Crystal	Space group	System	Theory	Remark	Result
Zr(NEtMe)4 adsorbed on Si0.5Ge0.5(100)-(2×1), with one Cl on each dimer atom	-	associative (non-dissociative) adsorption at 0.41 nm⁻²	rev-vdW-DF2//r2SCAN+rVV10	not checked against measurements; the gap nearly closes, so it's sensitive to the cell and method; one random arrangement of the alloy	adsorption energy (negative if bound) -0.63 eV
clean Ru(0001) surface	-	surface Ru atom (bonded to 9 Ru, and to N of the adsorbate; level with the adsorbate-free surface's top heavy atom) beside intact adsorbed aniline, coverage = 0.99/nm2	PBEsol ΔSCF on r2SCAN+rVV10 geometries	its lab check passed, but had no case like this	core-level Ru 3d5/2 binding energy (from the Fermi level, calibrated to one measured line) 279.87 eV; core-level Ru 3d5/2 binding-energy shift (relative to the substrate's own line) -0.12 eV
NiCl2(10-14)	-	top Ni atom (originally bonded to 5 Cl) carrying 2 NMe3, 1.44 nm² cell	r2SCAN+rVV10	-	Bader charge of the Ni atom 1.14 e; total Bader charge of the ligands 0.30 e; outward displacement of the Ni atom 1.53 Å; length of the Ni atom's shortest bond to the surface 2.34 Å; number of the Ni atom's remaining bonds to the surface 3
Si(100)-(2×1), with one F on each dimer atom	-	surface Si atom (bonded to 4 Si; 2.7 Å below the surface's top heavy atom; one of 8 alike)	PBEsol ΔSCF on r2SCAN+rVV10 geometries	-	core-level Si 2p3/2 binding energy (from the vacuum level, calibrated to one measured line) 105.54 eV; core-level Si 2p3/2 binding-energy shift (relative to the substrate's own line) -0.10 eV
low quartz (SiO2)	-	vacancy on the silicon sublattice, overall spin moment 1 μB when the defect charge is -3, 0 μB when it is -4, metastable arrangement when it is -3	HSE	an unsure charge correction	transition level above valence band (-3/-4) 5.11 eV; transition level below conduction band (-3/-4) 2.71 eV
InGaZnO4	P2/m, No. 10	substitutional phosphorus on the oxygen site, ordered cation arrangement, O site bonded to 2 Ga and 2 Zn at 2.03 Å on average, net magnetization 1 μB (q = +2), 0 μB (q = +1)	HSE06 + one-dimensional multiphonon theory	one charge is never the lowest (negative U); depends on where the coupling is taken; such values missed their lab check badly, and real capture can be far faster	direct multiphonon capture cross-section at 300 K (hole capture at charge +1) 1.7e-18 cm²; direct multiphonon capture cross-section at 150 K (hole capture at charge +1) 1.3e-19 cm²; direct multiphonon capture cross-section at 450 K (hole capture at charge +1) 5.7e-18 cm²; direct multiphonon capture coefficient at 300 K (hole capture at charge +1) 1.4e-11 cm³/s; activation energy of the capture cross-section near 300 K (hole capture at charge +1) 0.08 eV
reaction SiH4* → SiH3* + H* on Si-terminated CoSi2(111) precovered with 3.6 CO per nm²	-	slab cell with a surface area of 1.12 nm²	harmonic transition-state theory on RPBE//rev-vdW-DF2	the reactant is unbound in this method, so this means little	log10 of the forward rate constant in s⁻¹ (200 °C) 3.8; log10 of the forward rate constant in s⁻¹ (300 °C) 5.2; log10 of the forward rate constant in s⁻¹ (400 °C) 6.2
InP(110) slab, initially bare, with F surface coverage of 4.1 atoms per square nanometre	-	removal of one surface atom as In(g), 1.47 nm² slab cell	rev-vdW-DF2//r2SCAN+rVV10	not checked against measurements; a rebuilt layer, which a real surface needn't reach; an upper bound	removal energy (at the easiest site found, with any ligands taken from the surface) 4.47 eV
F⁻ + SnF2Cl⁺ ion-pair channel of gas-phase SnF3Cl under electron impact	-	-	PBE0-D3(BJ)//ωB97X-D3(BJ)	not checked against measurements	thermochemical threshold energy at 0 K 10.73 eV
an extra Be atom in amorphous SiO2	-	charge +1, Fermi level at mid-gap, mean over cells' lowest sites	r2SCAN+rVV10 on r2SCAN geometries	not checked against measurements; a learned potential made the glass; charge or spin leaves the guest in some cells	solution energy (against bulk Be) 1.20 eV; solution energy (against a free Be atom) -2.68 eV
4H-SiC	-	substitutional manganese on the silicon site, at the h site of Si, total magnetic moment 4 μ_B for q = -1 and 5 μ_B for q = -2	r²SCAN	such barriers missed their lab check, and real ones can be far lower	classical capture barrier from the configuration-coordinate curves (electron capture at charge -1) 0.07 eV; Marcus capture barrier (electron capture at charge -1) 0.08 eV; Marcus capture barrier (hole capture at charge -2) 2.09 eV
clean Si(001)-2×1, with one Sb atom in the nearest like top site that isn't bonded to the site	-	reaction SiH3CH3(g) → SiH2CH3* + H* (dissociative adsorption) at the two atoms of one dimer (bare Si and bare Si), 2.36 nm² cell	transition-state theory on RPBE//r2SCAN+rVV10	r2SCAN+rVV10 missed its lab check on barriers	log10 of the rate of crossing the barrier in s⁻¹ (from the gas at 1 Torr, per free site, 400 °C) -1.2; log10 of the rate of crossing the barrier in s⁻¹ (from the gas at 1 Torr, per free site, 600 °C) -0.5; log10 of the rate of crossing the barrier in s⁻¹ (from the gas at 1 Torr, per free site, 800 °C) 0.0; log10 of the rate of crossing the barrier in s⁻¹ (from the gas at 1 Torr, per free site, 1000 °C) 0.3
CaF2	Fm-3m	Cu migration by the vacancy mechanism, path: the lowest for long-range travel, on Ca's site, paired with a vacancy of Ca, charge -2	GGA-PBEsol	a rival form or path lies close; not checked against measurements	migration volume (positive if pressure raises the barrier) 10.9 Å³
a-SiC:H with 42 at.% H (modeled as Si40C44H60)	-	reaction Si-CH3 + HCl → Si-Cl + CH4 of one molecule with one Si-CH3 bond, at one 1.89 Å bond picked for a low product, with the attacked Si bonded to 4 C, and the leaving C to 3 H and 1 Si at angles of 104°, 109° and 122° to the bond	transition-state theory on r2SCAN+rVV10	not checked against measurements; the glass is a bond-switching model; the highest of 2 saddles; no tunnelling or back reaction	log10 of the prefactor in s⁻¹ (including the zero-point term, 900 °C) 12.3
amorphous Ga-Zn oxide (Ga:Zn = 1:1)	-	Zn atom (bonded to 3 O and 1 H; to 4 O without the defect; 1.83 Å from the defect) at an O vacancy holding two H (charge 0; as two H on metals; the missing O was bonded to 2 Ga and 2 Zn; nearest metals Ga at 1.9 Å, Zn at 2.3 Å, Zn at 2.7 Å, Zn at 3.0 Å and Ga at 3.0 Å)	LAK on r2SCAN geometries	such values missed their lab check; a learned potential made the glass	quadrupole coupling C_Q of ⁶⁷Zn 25.2 MHz
WO2Cl* dissociation to WOCl* + O* at the (110) surface of tungsten	-	-	harmonic transition-state theory on RPBE//rev-vdW-DF2	-	log10 of the forward rate constant in s⁻¹ (200 °C) 11.9; log10 of the forward rate constant in s⁻¹ (300 °C) 12.1; log10 of the forward rate constant in s⁻¹ (400 °C) 12.2; log10 of the backward rate constant in s⁻¹ (300 °C, per site at unit coverages) 5.7
(110) facet of ZnF2	-	reaction Zn* + F* + Hhfac(g) → Zn(hfac)* + HF(g) at a top Zn atom (originally bonded to 5 F), 1.65 nm² slab cell	rev-vdW-DF2//r2SCAN+rVV10	not checked against measurements	reaction energy of the ligand's uptake -0.26 eV
a-Al2O3 with a surface OH coverage of 7.2 per nm²	-	reaction O-[C4H12NSi]* + MoF6 → O-MoF5* + [C4H12NSi]F at a full inhibitor layer of bis(dimethylamino)dimethylsilane (bound by SiMe2(NMe2)2 + H* → SiC4H12N* + C2H7N; 1.8 per nm²), less one molecule per cell,, 1.11 nm² supercell, gas pressure 10 Pa	transition-state theory on optB88-vdW//r2SCAN+rVV10	not checked against measurements; from a constrained structure, not a true saddle; one patch of a glass that a learned potential made; other bonds change too; the slab has a lower form; with estimated vibrations	log10 of the net rate per site in s⁻¹, ignoring competing reactions (250 °C) -0.6; log10 of the net rate per site in s⁻¹, ignoring competing reactions (400 °C) -0.6; log10 of the net rate per site in s⁻¹, ignoring competing reactions (550 °C) -0.7
θ-CuAl2	I4/mcm	Sb on Cu's site	r²SCAN	not checked against measurements	lowest principal value of the elastic dipole (positive if it expands the crystal) 12.5 eV; middle principal value of the elastic dipole (positive if it expands the crystal) 12.5 eV; highest principal value of the elastic dipole (positive if it expands the crystal) 21.1 eV
gas-phase reaction SnH3(NEtMe) → SnH3 + NEtMe	-	-	a collision-limit estimate on CCSD(T)//PBE0-D3(BJ)	not checked against measurements	log10 of an upper bound on the high-pressure rate constant in s⁻¹ (200 °C) -9.5; log10 of an upper bound on the high-pressure rate constant in s⁻¹ (300 °C) -4.6; log10 of an upper bound on the high-pressure rate constant in s⁻¹ (400 °C) -1.2
electron-impact ion-pair formation from gas-phase TaO(OH) yielding TaO⁺ and OH⁻	-	-	B2GP-PLYP-D3(BJ)//ωB97X-D3(BJ)	not checked against measurements	thermochemical threshold energy at 0 K 11.11 eV
Al3Sc	-	(111)-oriented surface, L12 structure, unreconstructed	r2SCAN+rVV10 on rescaled PBEsol geometries	not checked against measurements	work function 4.44 eV
InP:S (F-43m, N_S = 3.1×10²⁰ cm⁻³, 1.56% of P sites)	-	periodically repeated neutral impurity, at the pure host's r2SCAN+rVV10 lattice constants, SOC not included	r²SCAN	the same calculation in HSE06 missed its lab check; the Fermi level is uncertain; the sampled k-points may miss some valleys	Fermi level above the valence band edge 1.886 eV; rise of the absorption edge 0.883 eV
Ti-for-Hf substitution in the TiN(001)/a-HfO2/TiN(001) stack (excess O: 5.2 nm⁻²)	-	distance to the outermost electrode plane 2.6 Å, interface 1, neighbours: 1 N, 7 O, sheet density 8.6×10¹³ cm⁻²	r²SCAN	one site in one model; not checked against measurements	formation energy at the electrode's Fermi level (against hcp Ti and hcp Hf) 1.73 eV
gas-phase reaction Ti(nPr)(OMe)3 → TiH(OMe)3 + propene	-	-	ωB97M(2)//PBE0-D3(BJ)	not checked against measurements	reaction enthalpy at 298 K 113.4 kJ/mol
HfO2(-111) (monoclinic, fluorinated, F coverage 18.3 nm⁻²)	-	O atom (bonded to H and C, and to Hf of the surface; donating an H bond to F) of intact adsorbed MeOH, coverage = 0.76/nm2	r2SCAN on r2SCAN+rVV10 geometries	the surface is metastable, as it has a lower form; a bond of the surface opens	Bader charge of O (ground state) -1.25 e; Bader charge of O (with the core hole, counting its charge) -0.76 e; adsorbate's gain of Bader electrons with the core hole (which overstates the charge transfer) 0.18
TiN(100) (bare) versus OH-terminated a-Al2O3 at 7.2 per nm²	-	initial uptake of W(CO)6 with no inhibitor, precursor partial pressure 10 Pa	transition-state theory on optB88-vdW//r2SCAN+rVV10 (no better than guessing on published processes)	r2SCAN+rVV10 missed its lab check on sticking probabilities; first steps on ideal surfaces, not a film's selectivity; one patch of a glass that a learned potential made; the limits are for a further step that takes 1 s or no time; the slab has a lower form; this approach missed its lab check on selectivity	lower limit of log10 of the uptake rate on TiN(100) over that on Al2O3 (150 °C) 7.7; lower limit of log10 of the uptake rate on TiN(100) over that on Al2O3 (250 °C) 3.5; lower limit of log10 of the uptake rate on TiN(100) over that on Al2O3 (350 °C) 0.6; upper limit of log10 of the uptake rate on TiN(100) over that on Al2O3 (150 °C) 10.2; upper limit of log10 of the uptake rate on TiN(100) over that on Al2O3 (250 °C) 9.1; upper limit of log10 of the uptake rate on TiN(100) over that on Al2O3 (350 °C) 8.3
amorphous InGaZnO_x (In/Ga/Zn molar ratio 4/1/1)	-	Ga atom (neighbours O at 1.89, 1.96, 1.96 and 1.99 Å; H at 1.62 Å; nearest metal In at 3.21 Å; 1.62 Å from the defect) at an O vacancy holding two H (charge 0; as two H on metals; the missing O was bonded to 3 In and 1 Ga; nearest metals In at 2.2 Å, In at 2.2 Å, In at 2.2 Å, Ga at 2.3 Å and In at 3.1 Å)	r²SCAN	such values missed their lab check; a learned potential made the glass	quadrupole coupling C_Q of ⁷¹Ga -20.1 MHz; field-gradient asymmetry η 0.29
sinoite (Si2N2O)	-	defect pair of substitutional carbon on the nitrogen site and a vacancy on the oxygen sublattice, charge 0, spin 1/2, about C1 symmetry, nucleus: C with 3 Si at 1.81 to 1.84 Å, part of the defect and with the most spin	PBEsol on HSE06 geometries	-	isotropic ¹³C hyperfine coupling a 44.6 MHz; axial ¹³C hyperfine coupling b (A∥ = a + 2b) 59.4 MHz; net spin on the atom (in its Voronoi cell) 0.710 electrons
the gas-phase ion-pair formation e⁻ + SbHCl2 → SbHCl⁺ + Cl⁻ + e⁻	-	-	r2SCAN-D4//ωB97X-D3(BJ)	not checked against measurements	thermochemical threshold energy at 0 K 8.30 eV
Mg2Rh	I4/mmm, No. 139	-	RPBE	not checked against measurements	electron-phonon coupling constant λ 0.167; transport electron-phonon coupling constant λ_tr (along a) 0.161; transport electron-phonon coupling constant λ_tr (along c) 0.176; logarithmic average phonon energy ω_log 15.5 meV
free-standing (110) film of 12 cation layers cut from zinc blende (F-43m) AlN	-	orientation given in the axes of a 4.4 × 4.4 × 4.4 Å cell, both faces clean	HSE06 on r2SCAN+rVV10 geometries	not checked against measurements; the k-mesh can miss a band edge	ionisation energy (mean of both faces) 6.38 eV; electron affinity (mean of both faces) 2.33 eV; calculated band gap (counting any surface states) 4.05 eV